Formula  Space group  System  Theory  Remark  Result
Hf<sub>6</sub>NO  R-3, no. 148  at p = 1.5 GPa  DFT (r2SCAN)  -  density of states within about 0.2 eV of the Fermi energy 0.408 states/eV per atom
Ba2Au4Zn3Ga  P-4m2  -  DFT (LDA)  -  density of states within about 0.2 eV of the Fermi energy 0.448 states/eV per atom
1T-TaS<sub>2</sub>  -  -  HSE06+D3(BJ)  -  density of states within about 0.2 eV of the Fermi energy 0.391 states/eV per atom; mean Fermi velocity ⟨v<sub>F</sub>⟩ 6.685 10⁵ m/s
Cu3Au-type Ni<sub>3</sub>In  -  -  DFT (LDA)  -  density of states within about 0.2 eV of the Fermi energy 1.400 states/eV per atom; mean Fermi velocity ⟨v<sub>F</sub>⟩ 1.966 10⁵ m/s; largest local magnetic moment (spin contribution) 0.000 μ_B; degree of spin polarisation around E<sub>F</sub> -29.96 %
La2Pd4Al3Si  P-4m2  -  optB88-vdW  doubtful  density of states within about 0.2 eV of the Fermi energy 0.634 states/eV per atom
AuAg<sub>4</sub>NiSn<sub>2</sub>  Amm2, no. 38  -  DFT-PBEsol  -  density of states within about 0.2 eV of the Fermi energy 0.393 states/eV per atom
Cu<sub>3</sub>AsTe<sub>4</sub>  I-42m, no. 121  fixed Cu<sub>3</sub>SbTe<sub>4</sub> cell  hybrid DFT (HSE06)  -  density of states within about 0.2 eV of the Fermi energy 0.164 states/eV per atom
B11 TiCu  -  +1.5% [001]/[100] shear strain  MS1  -  density of states within about 0.2 eV of the Fermi energy 0.584 states/eV per atom; mean Fermi velocity ⟨v<sub>F</sub>⟩ 3.783 10⁵ m/s
hexagonal Cr<sub>2</sub>N  -  uniaxially strained by -1.6% along [0001]  optB86b-vdW  -  density of states within about 0.2 eV of the Fermi energy 1.037 states/eV per atom
Gd<sub>2</sub>PtAl<sub>4</sub>Si<sub>2</sub>  I4/mmm, no. 139  -  DFT-PBEsol  -  density of states within about 0.2 eV of the Fermi energy 0.423 states/eV per atom; degree of spin polarisation around E<sub>F</sub> -20.44 %; largest local magnetic moment (spin contribution) 6.794 μ_B
ErZrBi  P4/nmm, no. 129  at p = 4.5 GPa  DFT-PBEsol  doubtful: the cells may be in different spin or electronic states, so their differences needn't come from the stated change  density of states within about 0.2 eV of the Fermi energy 3.296 states/eV per atom; degree of spin polarisation around E<sub>F</sub> -79.72 %; largest local magnetic moment (spin contribution) 2.431 μ_B
HfZrSe2Te2  P-3m1  -  rMS-RPBEl  -  density of states within about 0.2 eV of the Fermi energy 0.252 states/eV per atom
Cr<sub>4</sub>Mg<sub>2</sub>CAs  P-3m1, no. 164  -  DFT-PBEsol  -  density of states within about 0.2 eV of the Fermi energy 0.989 states/eV per atom; degree of spin polarisation around E<sub>F</sub> 5.18 %; Hill-averaged shear modulus G<sub>H</sub> 83.93 GPa; VRH Young's modulus 208.1 GPa; C<sub>11</sub> 252.0 GPa; C<sub>12</sub> 74.60 GPa
Ta<sub>3</sub>W<sub>3</sub>Mo<sub>2</sub>  Immm, no. 71  uniaxially strained by +2.4% along [001]  WC  -  density of states within about 0.2 eV of the Fermi energy 0.494 states/eV per atom
TbPtC<sub>2</sub>  Amm2, no. 38  uniaxially strained by -2% along [100]  DFT-PBEsol  -  density of states within about 0.2 eV of the Fermi energy 1.875 states/eV per atom; mean Fermi velocity ⟨v<sub>F</sub>⟩ 0.716 10⁵ m/s; degree of spin polarisation around E<sub>F</sub> -90.10 %; largest local magnetic moment (spin contribution) 5.739 μ_B; energy relative to the unstrained structure 2.424 meV per atom; longitudinal stress in uniaxial tension (+) or compression (−) -3.130 GPa
Ti<sub>2</sub>MoSeTe<sub>5</sub>  Cm, no. 8  -  r2SCAN+rVV10  -  density of states within about 0.2 eV of the Fermi energy 0.810 states/eV per atom
Ti<sub>2</sub>Rh  I4/mmm, no. 139  at p = 5 GPa  r2SCAN+SOC  -  density of states within about 0.2 eV of the Fermi energy 0.400 states/eV per atom; mean Fermi velocity ⟨v<sub>F</sub>⟩ 4.677 10⁵ m/s
Hf3V2C3N2  I4/mmm  -  DFT (LDA)  -  density of states within about 0.2 eV of the Fermi energy 0.493 states/eV per atom
Pb<sub>2</sub>SiC  R3m, no. 160  -  HISS  -  density of states within about 0.2 eV of the Fermi energy 0.211 states/eV per atom
Mn<sub>3</sub>Pd<sub>4</sub>  C2/m, no. 12  -  BEEF-vdW  not the ground state  density of states within about 0.2 eV of the Fermi energy 0.499 states/eV per atom; degree of spin polarisation around E<sub>F</sub> -43.53 %; largest local magnetic moment (spin contribution) 3.976 μ_B
IrOsLa₂Si₄  Amm2, orthorhombic  -  vdW-DF-C09  -  density of states within about 0.2 eV of the Fermi energy 0.446 states/eV per atom
Bi<sub>2</sub>FeAlO<sub>6</sub>  P4/mmm, no. 123  -  SCAN  -  density of states within about 0.2 eV of the Fermi energy 0.340 states/eV per atom; degree of spin polarisation around E<sub>F</sub> -99.78 %; largest local magnetic moment (spin contribution) 0.869 μ_B
AuCu<sub>2</sub>Mg  I-4m2, no. 119  -  DFT (LDA)  -  density of states within about 0.2 eV of the Fermi energy 0.302 states/eV per atom; mean Fermi velocity ⟨v<sub>F</sub>⟩ 10.83 10⁵ m/s
Zr6CuP2  P-62m  -  WC  -  density of states within about 0.2 eV of the Fermi energy 0.952 states/eV per atom